First-principles data

Compound, Space group, Case, Method, Remark, Result
zinc-blende GeSi, -, Be_Ge defect, r²SCAN with HSE06 band edges + a hydrogenic model with r²SCAN's band mass, -, acceptor ionization energy (0/1-) 0.03 eV; transition level ε(0/1-) measured down from the CBM 1.06 eV; transition level ε(1-/2-) measured from the VBM 0.13 eV; transition level ε(1-/2-) measured down from the CBM 0.96 eV
ferroelectric LiNbO3, "R3c, no. 161", Ru_Li defect, G0W0@r²SCAN + r²SCAN relaxation energies, less sure for a partly filled d or f shell; an unsure finite-size correction; the carriers may be the host's own; a charge may not be stable; the host's gap is unsure; not converged with the cell's size; not checked against measurements, transition level ε(7+/6+) measured from the VBM 0.47 eV
one La interstitial in phosphorus-doped silica glass with one P per eight Si, -, mean over the most stable site of each cell, HSE06 on r²SCAN geometries, not checked against measurements; the glass is a bond-switching model, transition level ε(3+/1+) measured from the VBM 2.93 eV; transition level ε(1+/0) measured from the VBM 4.94 eV
cubic Sc2O3, "Ia-3, no. 206", As_i defect, r²SCAN with HSE06 band edges, a lower state may be missing; an unsure finite-size correction; the host's gap may be too narrow, transition level ε(5+/3+) measured from the VBM 1.31 eV; transition level ε(5+/3+) measured down from the CBM 4.39 eV; transition level ε(3+/1+) measured from the VBM 2.68 eV; transition level ε(3+/1+) measured down from the CBM 3.02 eV
Be on In's site in free-standing monolayer InSe, -, -, rev-vdW-DF2, such values missed their lab check, transition level ε(1+/0) measured from the VBM 0.56 eV; donor ionization energy (1+/0) 0.90 eV; vacuum-referenced (+1/0) charge transition level -5.60 eV; acceptor ionization energy (0/1-) 0.85 eV; transition level ε(0/1-) measured down from the CBM 0.61 eV; vacuum-referenced (0/-1) charge transition level -5.31 eV
alpha-quartz GeO2, "P3_121, no. 152", Al_Ge defect, DD-RSH-CAM, not converged with the cell's size; the host's gap may be too wide; this method missed its lab check, transition level ε(3+/0) measured from the VBM 3.09 eV; transition level ε(3+/0) measured down from the CBM 5.58 eV
wurtzite AlN, "P6_3mc, no. 186", "Sn_Al defect, N↑ − N↓ equivalent to 0 μB at q = +1 and 1 μB at q = 0", r²SCAN, one charge is never the lowest (negative U); this method missed its lab check, transition level ε(1+/0) measured from the VBM 4.04 eV; donor ionization energy (1+/0) 0.86 eV
ZrO2, Pca21, Pb on Zr's site, r²SCAN with HSE06 band edges, "spin-orbit coupling matters here, and is left out; the host's gap may be too narrow; the carriers probably lie mostly on the host's atoms", transition level ε(0/2-) measured from the VBM 2.95 eV; transition level ε(0/2-) measured down from the CBM 2.55 eV